- orthorhombic MnRu6Al5 (Cmmm): DFT-r2SCAN principal EFG component Vzz at the Mn site 0.27 ×10²¹ V/m², ηQ(Mn) 0.93, size of the Mn NMR quadrupolar coupling CQ 2.12 MHz, highest NQR transition frequency for Mn 0.568 MHz
- tetragonal Nb2FePdSn2 (I-42d): DFT-r2SCAN principal EFG component Vzz at the Nb site -2.65 ×10²¹ V/m², ηQ(Nb) 0.66, size of the Nb NMR quadrupolar coupling CQ 20.5 MHz, highest NQR transition frequency for Nb 3.30 MHz, principal EFG component Vzz at the Fe site 0.85 ×10²¹ V/m², ηQ(Fe) 0.00
- monoclinic Mg4Ga2Al5 (P2/m): DFT-r2SCAN principal EFG component Vzz at the Ga site 4.64 ×10²¹ V/m², ηQ(Ga) 0.13, size of the Ga NMR quadrupolar coupling CQ 19.2 MHz, highest NQR transition frequency for Ga 9.63 MHz
- monoclinic LiIn2NpBr6 (P2_1/c): r2SCAN+U principal EFG component Vzz at the Li site 0.012 ×10²¹ V/m², ηQ(Li) 0.93, size of the Li NMR quadrupolar coupling CQ 0.012 MHz, highest NQR transition frequency for Li 0.007 MHz, principal EFG component Vzz at the In site -1.66 ×10²¹ V/m², ηQ(In) 0.39
- tetragonal VMo8 (I4/mmm): DFT-r2SCAN principal EFG component Vzz at the V site 0.09 ×10²¹ V/m², ηQ(V) 0.00, size of the V NMR quadrupolar coupling CQ 0.114 MHz, highest NQR transition frequency for V 0.024 MHz
- tetragonal LaMg2PtGa (I4mm): DFT-r2SCAN principal EFG component Vzz at the La site 10.8 ×10²¹ V/m², ηQ(La) 0.00, size of the La NMR quadrupolar coupling CQ 54.0 MHz, highest NQR transition frequency for La 11.6 MHz, principal EFG component Vzz at the Mg site 0.88 ×10²¹ V/m², ηQ(Mg) 0.63
- MgCoSi (Pnma): DFT-r2SCAN principal EFG component Vzz at the Mg site -1.15 ×10²¹ V/m², ηQ(Mg) 0.33, size of the Mg NMR quadrupolar coupling CQ 5.54 MHz, highest NQR transition frequency for Mg 1.63 MHz, principal EFG component Vzz at the Co site -2.05 ×10²¹ V/m², ηQ(Co) 0.86
- cubic Ni5InSe8 (F-43m): DFT-r2SCAN principal EFG component Vzz at the In site 0.00 ×10²¹ V/m²
- cubic HfMnZn4 (F-43m): DFT-r2SCAN principal EFG component Vzz at the Hf site 3.18 ×10²¹ V/m², ηQ(Hf) 0.00, size of the Hf NMR quadrupolar coupling CQ 259 MHz, highest NQR transition frequency for Hf 55.5 MHz, principal EFG component Vzz at the Mn site 1.76 ×10²¹ V/m², ηQ(Mn) 0.00
- trigonal La2TeS2 (P-3m1): r2SCAN+rVV10 principal EFG component Vzz at the S site -0.62 ×10²¹ V/m², ηQ(S) 0.00, size of the S NMR quadrupolar coupling CQ 1.03 MHz, highest NQR transition frequency for S 0.517 MHz
- tetragonal ScMg2Cu (I4/mmm): DFT-r2SCAN principal EFG component Vzz at the Sc site 0.47 ×10²¹ V/m², ηQ(Sc) 0.00, size of the Sc NMR quadrupolar coupling CQ 2.52 MHz, highest NQR transition frequency for Sc 0.540 MHz, principal EFG component Vzz at the Cu site 0.37 ×10²¹ V/m², ηQ(Cu) 0.00
- hexagonal ordered CaTe0.5S0.5 (P6_3/mmc): r2SCAN+rVV10 principal EFG component Vzz at the Ca site -0.149 ×10²¹ V/m², ηQ(Ca) 0.00, size of the Ca NMR quadrupolar coupling CQ 0.147 MHz, highest NQR transition frequency for Ca 0.032 MHz, principal EFG component Vzz at the Te site 8.17 ×10²¹ V/m², ηQ(Te) 0.00